First-principles data

r2SCANh run on Hg2SnSiP4 in I-4 finished: calculated widest DOS gap near the Fermi level E_F = 1.294 eV, calculated HOMO-LUMO energy gap ΔE_HL = 1.294 eV
optB86b-vdW run on MoW in P4/nmm, (100)-oriented surface, 11.1 Å film (remark: doubtful) finished: DOS within ~0.2 eV of E_F = 0.770 states/eV per atom
r2SCAN meta-GGA run on AlMoSr4O8 in Cmmm, neutral interstitial Mo, 28-atom cell finished: DOS within ~0.4 eV of E_F = 0.122 states/eV per atom, spin polarisation near the Fermi level = 99.73 %, total magnetization of the cell = 8 Bohr magnetons
HSE03+SOC run on SnCa2Ba in Cmcm, (001)-oriented surface, 18.0 Å film finished: DOS within ~0.2 eV of E_F = 0.713 states/eV per atom
SCAN run on NbTa2SbO10 in Cm, N on the O site (site 2 of 8), 5% N finished: total magnetization of the cell = 1 Bohr magnetons, maximum local spin moment = 0.578 Bohr magnetons
DFT (PBEsol) run on VPbAsO6 in P312, neutral interstitial vanadium, 27-atom cell, from the pure elements finished: ΔE_f = -1.81 eV
HSE06 hybrid DFT run on Fe2Ir5Ni2, (001) film, about 11 Å thick (on the ordered crystal's own axes), with Ru for the outermost Fe finished: DOS within ~0.2 eV of E_F = 0.591 states/eV per atom, spin polarisation near the Fermi level = 2.31 %, maximum local spin moment = 3.459 Bohr magnetons
r2SCAN meta-GGA run on Ge5Si2C in Pm finished: DOS within ~0.4 eV of E_F = 0.085 states/eV per atom
rev-vdW-DF2 run on TiSn3S8 in P2/m, sheet, 1 layer finished: ΔH_f = -0.64 eV/atom
HSE06 hybrid DFT run on CrAgBaTe3 in P21/m finished: calculated E_g = 0.50 eV
r2SCAN+D3(BJ) run on RbGeFBr2 in P21/m, neutral F vacancy, 40-atom cell (remark: doubtful) finished: calculated widest DOS gap near the Fermi level E_F = 1.975 eV
HSE06 hybrid DFT run on V2WNb3C6 in Pm, Zr on the Nb site (site 3 of 3), 1 in 6 finished: DOS within ~0.4 eV of E_F = 0.290 states/eV per atom
DFT (PBEsol) run on Pd3Ni2CoFe4Mn2 in Pmm2 finished: net magnetization = 1.85 μB per atom
r2SCAN meta-GGA run on Ba3O2 in I41md, (110)-oriented surface, 5.5 Å film finished: calculated E_g = 0.00 eV
r2SCAN meta-GGA run on Ti3Zr2C2N3 in C2/m, (100) surface, 17.9 Å film finished: ⟨d_NN⟩ = 2.113 Å, z_max − z_min of the slab's atomic positions = 16.85 Å, minimum atomic pair distance r_min = 1.964 Å
DFT-LDA run on Al6Ga2As5Sb3 in Cm, neutral antisite As on the Ga sublattice (next to 2 As and 2 Sb), 32-atom cell, from the pure elements (remark: doubtful: it includes the strain energy of another functional's geometry) finished: ΔE_f = 1.60 eV